First-principles data

Within DD-r²SCANH with spin-orbit coupling, Ag$_2$W$_2$O$_7$ (space group #2) is found to have an excess of the least direct gap over the band gap by DD-r2SCANH of 0.08 eV.